Simulation summary

rev-vdW-DF2 predicts that the reaction (CH3)2NNH2* → CH3N(CH2)NH2* + H* on Ru(0001) precovered with 1.9 (Cp) per nm² (1.59 nm² cell) has a d_TS(C-H), breaking bond of 1.43 angstrom, a ν‡ (magnitude of the imaginary frequency, fixed slab) of 953 cm^-1, a Bader charge on the adsorbate in the transition state (net) of -0.04 e and a zero-point vibrational energy correction to the forward reaction barrier of -0.15 eV.